First-principles data

compound & space group & case & experiment & functional & remark & result \\
\hline
MnPt2Al & Cmmm & +1% biaxial strain in the (010) plane & - & PBEsol+DMFT & not the ground state & maximum dynamically screened moment of a d shell in the paramagnetic state 3.757 μ_B; highest instantaneous on-site magnetic moment of the d electrons 3.876 μ_B \\
orthorhombic WScB2 & Amm2 & same cell size and shape as TiWB2 & - & DFT-LDA & - & N(E) within ~0.2 eV of EF 0.314 states/eV per atom \\
trigonal OsV2 & P-3m1 & - & - & HSEsol & - & calculated Eg 0.00 eV \\
rhombohedral La2MgGeO6 & R-3 & biaxially strained by -2% in the (0001) plane & - & DFT (PBEsol) & - & conduction-band effective mass 1.38 m_0 \\
OsBi6O12 & R-3 & - & - & r2SCAN meta-GGA & - & lattice parameter a 10.33 angstrom; cell length c 9.328 angstrom; mass density 9.457 g/cm³; mean nearest-neighbour (NN) spacing 2.095 angstrom; minimum first-shell distance around Os 1.942 angstrom; longest Os bond length in the first coordination shell 1.942 angstrom \\
monoclinic CrScNa2O4 & P2/m & - & - & HSE06 hybrid DFT & - & calculated Eg 4.28 eV \\
trigonal Ga8P4As3Sb & P3m1 & - & - & PET-OMAD-S (machine-learned potential) & - & volume 22.0 Å³ per atom \\
Te2SeSO8 & Cm & +1% uniaxial strain along [010] & - & MN15 & - & calculated Eg 5.94 eV \\
orthorhombic CdMg2Se2Te & Cmc2_1 & - & - & HSE06 hybrid DFT & - & conduction-band effective mass 0.18 m_0 \\
orthorhombic Ni2PtCo2Mn3 & Fmm2 & - & - & r2SCAN meta-GGA & doubtful: it relaxed to a cell whose proportions differ from the given one's by over 8% & N(E) within ~0.4 eV of EF 0.633 states/eV per atom; modulus of rigidity (Hill average) 73.52 GPa; VRH Young's modulus 189.7 GPa; highest spin magnetic moment among all atomic sites 3.814 μ_B; ν_VRH 0.290; longitudinal sound velocity vl (polycrystalline) 5.032 km s⁻¹ \\
dhcp Co & P63/mmc & spins ferromagnetic & Co (phase not stated): ordered moment 1.71 μB (for Co, spin moment, 3d plus 4s, neutron diffraction) & r2SCAN meta-GGA & - & N(E) within ~0.4 eV of EF 0.759 states/eV per atom; near-EF spin polarization -66.43 %; highest spin magnetic moment among all atomic sites 1.896 μ_B \\
cubic SiTe2 & Pa-3 & - & - & rVV10 & - & volume 29.7 Å³ per atom \\
orthorhombic ZnCd3S3Se & Amm2 & - & - & HSE06 hybrid DFT & - & calculated smallest direct gap 1.881 eV; directional harmonic mean hole mass ⟨1/mh*⟩⁻¹ 0.382 m_0; median of the optical transition energies 6.680 eV \\
rhombohedral Cu3Ni3Ti2 & R32 & - & - & MACE-MPA-0 (machine-learned potential) & - & volume 12.6 Å³ per atom \\
monoclinic Bi4Sb3Se & Pm & - & - & DFT (PBEsol) & - & volume 30.5 Å³ per atom \\
monoclinic RuGdGe2 & P2_1/m & - & - & PBEsol+SOC & - & net magnetic moment μ 1.74 Bohr magnetons per atom \\